According to r2SCAN+rVV10, the reaction As-Se + HF → As-F + H-Se of one molecule with one As-Se bond in amorphous phase of As$_{2}$Se$_{3}$ (at one 2.41 Å bond picked as typical, with the attacked As bonded to 3 Se, and the leaving Se to 2 As at an angle of 94° to the bond, before the molecule comes) (remark: a learned potential made the glass) has a net charge on the attacked As by Bader partitioning of 0.48 e and a partial charge (Bader) on the leaving Se of -0.34 e.